First-principles data

With PBEsol, we obtain for AlInPd2 (space group #123) an elastic Debye temperature of 295.9 K. With PBEsol on HSE06 bands + spin-orbit coupling, we obtain for ZnBeSeTe (space group #160) (+4.5% uniaxial strain along [1-100]) (remark: doubtful) an electron mobility at 300 K (mean over directions) of 626.5 cm²/(V s), an electron mobility at 300 K (along the stress) of 645.2 cm²/(V s), an electron mobility at 300 K (across the stress, on average) of 617.2 cm²/(V s), a hole mobility at 300 K (mean over directions) of 168.8 cm²/(V s), a hole mobility at 300 K (along the stress) of 124.6 cm²/(V s) and a hole mobility at 300 K (across the stress, on average) of 190.8 cm²/(V s). With r2SCAN, we obtain for Al4NAs3 (space group #38) (+1% biaxial strain in the (010) plane) a volume of 19 Å³/atom. With SevenNet-l3i5 (machine-learned potential), we obtain for In2CuSrGe (space group #107) a lowest optical phonon at the zone centre (negative if imaginary) of 42.28 cm⁻¹. Calculations on Ir2LaSrP2 (space group #164) with PBEsol yield a bulk modulus of 115 GPa. With HSE03, we obtain for AgCu2C3N3S3 (space group #8) a calculated band gap of 3.1 eV. Calculations on Al5P2As3 (space group #119) (at 1.5 GPa) with PBEsol yield a lowest optical phonon at the zone centre (negative if imaginary) of 73.45 cm⁻¹, a mean electronic relative permittivity of 8.942 and a long-wavelength refractive index (mean over directions) of 2.990. With r2SCAN, we obtain for Al3CuAs2Se2 (space group #115) a calculated band gap of 1.4 eV.